AgPdY2 (space group Fm-3m)
functional: r2SCAN
ρ: 7.208 g/cc
mean NN distance: 3.084 Å
a: 7.123 Å
mean Y-site bond distance (CN = 8): 3.084 Å

Hf2CaBaO6 (space group P4/mmm)
functional: r2SCAN
ρ: 7.504 g/cc
mean NN distance: 2.226 Å
a: 5.824 Å
unit-cell parameter c: 4.112 Å
mean Hf-site bond distance (CN = 6): 2.058 Å